Calculated properties

crystal, case, method, remark, isotropic part of the ¹³⁹La hyperfine tensor [MHz], lanthanum-139 axial hyperfine parameter b (with A∥ = a + 2b) [MHz]
A-type lanthanum(III) oxide, "Fe_La, charge +1, spin 3, about Cs symmetry, nucleus: La with 7 O at 2.31 to 2.68 Å, 5.97 Å from the atom with the most spin", r2SCAN on HSE06 geometries, hardly checked against measurements for such a metal; the isotropic part lacks core polarization, 0.28, 4.70